First-principles data

- cubic Kr (Im3̄m), external pressure of 4 GPa: PET-MAD-S 1.6+D3(BJ) (machine-learned potential) volume 32.1 Å³/atom
- orthorhombic Tl₂IrPO₈ (Cmmm): LAK density of states within about 0.4 eV of the Fermi level 0.109 states/eV per atom, spin polarisation near the Fermi level 19.64 %, largest spin moment on one atom 1.067 μB